{"formula": "thermal ALD cycle Rh(CH2CHCH2)(CO)2 / purge / HCOOH / purge for Rh on Rh(100)", "case": "doses: 10 Pa for 2 s then 100 Pa for 10 s, with 5 s purges", "xc": "a mean-field microkinetic model on rev-vdW-DF2 (worse than guessing on published processes)", "remark": "this model missed its lab check; the model has no sink for the precursor's carbon, so any that stays limits growth; saturation is unsure, as dense layers rebuild the surface; self-limited growth, with solid C favoured; the cycles swing, perhaps falsely, and their mean is taken", "net growth per cycle (GPC) of Rh at 400 °C [atoms/nm²]": 0.38}
{"formula": "Si", "sg": "Fd-3m", "case": "interstitial Pd at the full screw dislocation core, Burgers vector 1/2⟨110⟩, line along ⟨110⟩, core structure: glide set, reconstructed with a double period, one defect per 15.4 Å of line", "xc": "HSE06 on r2SCAN geometries", "remark": "the same calculation in r2SCAN missed its lab check", "Eb to the dislocation (q = 0, Eb > 0 attractive) [eV]": 1.14}